Simulation summary

Q: What does DFT-r2SCAN give for In2O(TeO3)2 in C2/c?
A: The average volume per atom is 15.8 Å^3/atom.